With HSE06, we obtain for InAl3N4 in P3m1 (+3% uniaxial strain along [0001]) a theoretical band gap Eg of 2.25 eV.